Computed values

Task: estimate the r²SCAN result for AlGa2Y2 [C2/m].
Answer: d ln M/d ln V -0.20 and hydrostatic bulk modulus 77.7 GPa

Task: estimate the r²SCAN result for Rh5MnSc4 [P4/mmm].
Answer: d ln M/d ln V 0.30 and hydrostatic bulk modulus 153 GPa